DFT results

With DFT (PBEsol), we obtain for a neutral Ga-site vacancy (V(Ga)) (next to 3 Au and 7 Cu) in Au3Cu7Ga4 in P-1 (supercell size: 28 atoms) a density of states within about 0.4 eV of the Fermi level of 0.313 states/eV per atom.

Calculations on a neutral Sc self-interstitial (Sc(i)) in ScPd5S in P4/mmm (supercell size: 28 atoms) with r2SCAN meta-GGA yield a density of states within about 0.4 eV of the Fermi level of 0.362 states/eV per atom.

Calculations on Pb on the Ga site (Pb(Ga)) in W3Ga in Pm-3n (1 of 8 replaced) with DFT (PBEsol) yield a density of states within about 0.4 eV of the Fermi level of 0.411 states/eV per atom.

With HSE06 hybrid DFT, we obtain for a neutral Au-on-Sn antisite (Au(Sn)) (site 3 of 3) in AuCu6Sn5 in P-6m2 (supercell size: 36 atoms) a density of states within about 0.4 eV of the Fermi level of 0.305 states/eV per atom.

Calculations on MgPd2Ga in Fm-3m with r2SCAN meta-GGA yield a density of states within about 0.4 eV of the Fermi level of 0.379 states/eV per atom.

With DFT (PBEsol), we obtain for Pd on the Ni site (Pd(Ni)) (site 2 of 2) in Co7Ni2Cu in P3m1 (dopant: Pd, 25%) a density of states within about 0.4 eV of the Fermi level of 0.920 states/eV per atom, a spin polarisation near the Fermi level of -57.97 %, a net spin moment of the cell of 25.21 μB and a largest spin moment on one atom of 1.751 μB.

With r2SCAN meta-GGA, we obtain for Pt on the Pd site (Pt(Pd)) (next to 12 Pd) in WPd4 in R-3m (1 of 28 replaced) a density of states within about 0.4 eV of the Fermi level of 1.056 states/eV per atom.

Calculations on Ni on the Cu site (Ni(Cu)) (site 4 of 4) in CoCu in P3m1 (dopant: Ni, 25%) with vdW-DF-cx yield a density of states within about 0.4 eV of the Fermi level of 0.907 states/eV per atom, a spin polarisation near the Fermi level of -46.93 %, a net spin moment of the cell of 6.504 μB and a largest spin moment on one atom of 1.620 μB.

With HSE06 hybrid DFT, we obtain for Ti4Cu3O12 in Im-3 a density of states within about 0.4 eV of the Fermi level of 0.270 states/eV per atom.

Calculations on In on the Ge site (In(Ge)) (next to 3 Ge, 2 Ni, 2 Pd and 2 Zr) in Zr2PdNiGe4 in Pm (1 of 16 replaced) with r2SCAN+rVV10 yield a density of states within about 0.4 eV of the Fermi level of 0.345 states/eV per atom.

Calculations on AgCu2SbSe4 in I-42m with BEEF-vdW yield a density of states within about 0.4 eV of the Fermi level of 0.282 states/eV per atom.

Calculations on Br substituting for Se (next to 3 Pt) in Pt3NiSe8 in R-3m (1 in 32) with HISS yield a density of states within about 0.4 eV of the Fermi level of 0.167 states/eV per atom.

With HSE06 hybrid DFT, we obtain for the (010) facet of AuSb in Pnma (slab thickness = 7.6 Å) a density of states within about 0.4 eV of the Fermi level of 0.351 states/eV per atom.

Calculations on a neutral Mo-on-Y antisite (Mo(Y)) (site 1 of 2) in Y3MoC3 in Cmcm (supercell size: 28 atoms) with r2SCAN meta-GGA yield a density of states within about 0.4 eV of the Fermi level of 0.353 states/eV per atom.

With DFT (PBEsol), we obtain for Ti on the Pd site (Ti(Pd)) in delta-Pd2Al3 (1 of 18 replaced) a density of states within about 0.4 eV of the Fermi level of 0.321 states/eV per atom.

With DFT (PBEsol), we obtain for Ge substituting for Pd in kotulskite (PdTe) in P63/mmc (1 in 16) a density of states within about 0.4 eV of the Fermi level of 0.508 states/eV per atom.

Calculations on Fe5Sn3 in Cmmm with DFT (PBEsol) yield a density of states within about 0.4 eV of the Fermi level of 1.055 states/eV per atom, a spin polarisation near the Fermi level of -45.79 % and a largest spin moment on one atom of 2.651 μB. Measurements on Fe5Sn3 (B8_2, P63/mmc) find an ordered moment of 2.1 μB (for Fe, 77 K).

Calculations on MoAl5 in R-3c with r2SCAN meta-GGA yield a density of states within about 0.4 eV of the Fermi level of 0.254 states/eV per atom.

Calculations on W substituting for Nb (site 4 of 4) in ZrTaNb4N6 in P3m1 (1 in 16) with r2SCAN meta-GGA yield a density of states within about 0.4 eV of the Fermi level of 0.233 states/eV per atom.

Calculations on Pb on the Al site (Pb(Al)) in V3Al2C in P4_132 (1 of 8 replaced) with DFT (PBEsol) yield a density of states within about 0.4 eV of the Fermi level of 0.582 states/eV per atom.

Calculations on a neutral Ca-on-Ga antisite (Ca(Ga)) (site 2 of 3) in Ca2Cu3ZnGa4 in P-4m2 (supercell size: 30 atoms) with HSE06 hybrid DFT yield a density of states within about 0.4 eV of the Fermi level of 0.337 states/eV per atom.

Calculations on Sc4BiAsSe2 in P2/m with HSE06 hybrid DFT yield a density of states within about 0.4 eV of the Fermi level of 0.352 states/eV per atom.

Calculations on Zr2NiGeSi in C2/m with vdW-DF3-opt2 yield a density of states within about 0.4 eV of the Fermi level of 0.545 states/eV per atom.

With r2SCAN meta-GGA, we obtain for a neutral vanadium self-interstitial in RbMnVBr6 in P312 (supercell size: 27 atoms) a density of states within about 0.4 eV of the Fermi level of 0.400 states/eV per atom, a spin polarisation near the Fermi level of 100 %, a net spin moment of the cell of 26 μB and a largest spin moment on one atom of 4.583 μB.

With r2SCAN+rVV10, we obtain for Sn on the Bi site (Sn(Bi)) in MgCu4Bi in F-43m (dopant: Sn, 12.5%) a density of states within about 0.4 eV of the Fermi level of 0.279 states/eV per atom.

With r2SCAN meta-GGA, we obtain for a neutral N vacancy (site 3 of 4) in Hf3Zr3Nb2N8 in C2/m (48-atom cell) a density of states within about 0.4 eV of the Fermi level of 0.329 states/eV per atom.

With PBEsol+SOC, we obtain for EuAg4In8 in C2/m a density of states within about 0.4 eV of the Fermi level of 0.600 states/eV per atom, a largest spin moment on one atom of 6.549 μB and a largest orbital moment on one atom, in size of 0.237 μB.

Calculations on Sr on the K site (Sr(K)) in KLaTa2O6 in Fm-3m (1 of 4 replaced) with DFT-LDA yield a density of states within about 0.4 eV of the Fermi level of 0.315 states/eV per atom.

With r2SCAN meta-GGA, we obtain for the (100) facet of TiCu2 in Cmcm (slab thickness = 7.9 Å) a density of states within about 0.4 eV of the Fermi level of 1.023 states/eV per atom.

With HSE06 hybrid DFT, we obtain for MgNiIn5 in P4/mmm a density of states within about 0.4 eV of the Fermi level of 0.353 states/eV per atom.

Calculations on Mn2Fe4CoPd5 in Pmm2 with HSE06 hybrid DFT (remark: not the ground state) yield a density of states within about 0.4 eV of the Fermi level of 0.346 states/eV per atom, a spin polarisation near the Fermi level of -43.78 % and a largest spin moment on one atom of 4.283 μB.

With optPBE-vdW, we obtain for a neutral Ti vacancy (6-fold site) in Ti10NiSnSb4 in C2 (32-atom cell) a density of states within about 0.4 eV of the Fermi level of 1.187 states/eV per atom.